Calculated properties

formula; case; method; remark; result
clean germanium (001) surface with a 2×1 reconstruction; reaction SiH3CH3(g) → SiH2CH3* + H* (dissociative adsorption) at the two atoms of one dimer (bare Ge and bare Ge), 2.56 nm² cell; r2SCAN+rVV10; -; "r(Si-Ge), bond formed, in the product geometry 2.38 angstrom; r(H-Ge), bond formed, in the product geometry 1.54 angstrom"
amorphous HfO2 with 6.7 OH per nm²; "reaction Hf(NMe2)4 → HfC8H24N4(H)* (in which the surface's O-H bond parts, with what it took from the surface in brackets; Hf(NMe2)4 = tetrakis(dimethylamido)hafnium) at a full inhibitor layer of aniline (bound by aniline + OH* → C6H6N* + H2O; 4.2 per nm²), 1.19 nm² cell, gas at 10 Pa"; transition-state theory on r2SCAN+rVV10; "not checked against measurements; a product has no bond to the surface, and might desorb; one patch of a glass that a learned potential made; with estimated vibrations"; log10 of the rate constant of the reverse reaction in s⁻¹ at 250 °C 4.9
free-standing rutile (P42/mnm) TiO2(110) slab with 4 cation layers; 2×1 cell, with 1 NH3 taken up on each face per 38 Å² cell; HSE06 on r2SCAN+rVV10 geometries; "not checked against measurements; sensitive to the arrangement of H"; "abs(E_vac(top face) − E_vac(bottom face)) 0.00 eV; change in ionization potential relative to the bare film (from the bulk VBM, averaged over both surfaces) -1.92 eV"
clean (0001) surface of ruthenium; F atom (bonded to 3 Ru of the surface) of the adsorbed product of the step WF6 → WF5* + F*, coverage 0.99 per nm²; RPBE ΔSCF on r2SCAN+rVV10 geometries; "not checked against measurements; the product may have lower forms"; F 1s CLS vs. W-bonded F in gas-phase WF6 (WF of the adsorbate-free surface added) -5.12 eV